## NbCr$_3$S$_8$ [R$\bar{3}$m], (12$\bar{3}$2) surface
r2SCAN results
surface energy: 0.43 J/m²

## BaRh5P3 [Cmcm], (130) surface
r2SCAN results
surface energy: 1.34 J/m²

## Ti$_6$GeN [R$\bar{3}$m], (31$\bar{4}$2) surface
r2SCAN results
surface energy: 2.33 J/m²

## Ni$_4$Ti$_3$As$_4$ [Pm], (20$\bar{1}$) surface, non-spin-polarized
r2SCAN results
surface energy: 1.54 J/m²

## Zr5Al3N [P63/mcm], (11-21) surface
r2SCAN results
surface energy: 1.92 J/m²

## Rb2Au5In3 [C2/m], (011) surface
r2SCAN results
surface energy: 0.42 J/m²

## ordered Ga$_{0.5}$Al$_{0.5}$As$_{0.5}$P$_{0.5}$ [R3m], (10$\bar{1}$1) surface
r2SCAN results
remark: may be polar
surface energy: 1.09 J/m²

## SnLiSe$_2$ [Cm], (021) surface
r²SCAN+rVV10 results
surface energy: 0.46 J/m²

## Cd$_3$LiRbS$_4$ [Cm], (010) surface
r2SCAN results
surface energy: 0.49 J/m²

## CdHg$_2$TeS$_2$ [Cmc2$_1$], (110) surface
r²SCAN+rVV10 results
surface energy: 0.32 J/m²

## MgBa$_2$C$_6$O$_6$N$_6$ [R$\bar{3}$], (10$\bar{1}$1) surface
r2SCAN results
remark: perhaps lowered by a distortion
surface energy: 0.51 J/m²

## GaMgAgTe$_3$ [Cc], (101) surface
r2SCAN results
surface energy: 0.33 J/m²

## K3HP2O6F2 [Cc], (10-1) surface
r2SCAN results
surface energy: 0.27 J/m²

## CrTiAs [P$\bar{6}$2m], (11$\bar{2}$2) surface
r2SCAN results
surface energy: 1.62 J/m²

## ordered CdTe$_{0.2}$Se$_{0.8}$ [I$\bar{4}$], (120) surface
r2SCAN results
surface energy: 0.34 J/m²

## fct iron platinum, (100) surface
r2SCAN results
surface energy: 2.26 J/m²